Calculated properties

With GGA-PBEsol, we obtain for YMnC2 in P6_3/mmc a near-Fermi-level density of states (DOS, window half-width ≈ 0.4 eV) of 0.531 states/eV per atom, a spin polarization near the Fermi level of 12.41 % and a maximum atom-resolved spin moment of 1.645 μ_B.